Calculated properties

MgTaCo₂ (space group P4/mmm), under biaxial strain of +1.6% in the (001) plane / DFT-HSE06 / calculated band gap 0.00 eV
SnH₄ (space group C2/c), under 3 GPa / rVV10 / calculated smallest direct gap 4.257 eV
Ni₄Au (space group C2/m) / EAM (force field) / shear modulus (Hill average) 46.69 GPa / Young's modulus (Hill average) 125.9 GPa / Poisson's ratio (Hill average) 0.349 / longitudinal speed of sound in a polycrystal 4.168 km/s / transverse speed of sound in a polycrystal 2.009 km/s / elastic Debye temperature 290.5 K
Zn₅SSe₄ (space group R3m), under biaxial strain of -1.2% in the (112̄0) plane / Stillinger-Weber (force field) / energy relative to the unstrained cell 2.375 meV/atom / mean in-plane stress, positive in tension -1.440 GPa
Al2S2Te (space group I41md) / r2SCAN+D4 / static dielectric constant 7.4
CsKTl2Pb2 (space group P4mm) / DFT-HSE06 (remark: without LO-TO splitting) / highest zone-center phonon frequency 99 cm-1
CrCdGaF₆ (space group P312) / DFT-r2SCAN (remark: without LO-TO splitting) / highest zone-center phonon frequency 504 cm-1
SrHfAu₂ (space group P4/mmm) / OFR2 / density of states within about 0.2 eV of the Fermi level 0.701 states/eV per atom
RbAuH2I4 (space group I222) / HISS / calculated smallest direct gap 3.725 eV / hole mass (harmonic mean over directions) 1.005 m_e
LiNi (space group R-3m) / vdW-DF-C09 / volume 12.3 Å³/atom
PtSi₂ (space group Pnnm) / optB88-vdW / density of states within about 0.2 eV of the Fermi level 0.330 states/eV per atom
SeF₆ (space group Im3̄m), under 8 GPa / r2SCAN+D3(BJ) / lowest optical phonon at the zone centre (negative if imaginary) -114.4 cm⁻¹